1. SrRuSi3 (strontium ruthenium silicide) (space group I4mm), neutral Ru vacancy defect, vs. pure elements, 25 atoms/cell: DFT (r2SCAN) formation enthalpy 1.95 eV
2. intermetallic Sr2CaAl9 (space group R-3m), neutral Al vacancy defect (site 3 of 3), vs. pure elements, 48 atoms/cell: DFT (r2SCAN) formation enthalpy 0.99 eV
3. intermetallic AgSn5 (space group Fmmm), neutral Ag vacancy defect, 24-atom supercell, Ag-rich conditions: DFT (r2SCAN) (remark: doubtful: it relaxed to a cell whose proportions differ from the given one's by over 8%) formation enthalpy -0.02 eV
4. NbOsSb (niobium osmium antimonide) (space group F-43m), neutral Os vacancy defect, vs. pure elements, 24 atoms/cell: MS1 formation enthalpy 3.43 eV
5. intermetallic Ti12ZnGa3 (space group P4/mmm), neutral Ti vacancy defect (site 2 of 5), vs. pure elements, 32 atoms/cell: DFT (r2SCAN) formation enthalpy 1.77 eV
6. Sc3HfSn2C2 (scandium hafnium tin carbide) (space group P3m1), neutral Sc on the Hf site, vs. pure elements, 32 atoms/cell: hybrid DFT (HSE06) (remark: doubtful: it includes the strain energy of another functional's geometry) formation enthalpy 0.09 eV
7. Cd2Pb4Se3Te3 (space group Cm), neutral Te vacancy defect (site 3 of 3), vs. pure elements, 36 atoms/cell: DFT (PBEsol) formation enthalpy 1.77 eV
8. Pd6Sn2Te (space group P-62m), neutral Pd-on-Sn antisite, 27-atom cell, from the pure elements: DFT (r2SCAN) (remark: doubtful) formation enthalpy 1.07 eV
9. SrCaGa4O8 (space group Imm2), neutral Sr-on-Ga antisite, 28-atom cell, from the pure elements: SevenNet-l3i5 (machine-learned potential) formation enthalpy 0.96 eV
10. intermetallic Au4In (space group C2/m), neutral N in an interstitial position, 30-atom supercell, In-rich conditions: DFT (r2SCAN) formation enthalpy 2.95 eV
11. Ti4Zr2C5 (titanium zirconium carbide) (space group R-3m), neutral Ti vacancy defect (site 1 of 2), vs. pure elements, 33 atoms/cell: PET-OMat-S (machine-learned potential) formation enthalpy 4.04 eV
12. intermetallic PtCu5 (space group Cm), neutral Cu vacancy defect (site 4 of 5), 36-atom supercell, Cu-rich conditions: DFT (PBEsol) formation enthalpy 1.35 eV